Simulation summary

## MgVI4 in R-3m, no. 166, +2.4% uniaxial strain along [11-20]
HSE06+D3(BJ) results
max. atomic spin moment ms: 2.821 μ_B
E(ε) − E(0): 2.857 meV/atom
uniaxial stress (tension positive): 1.201 GPa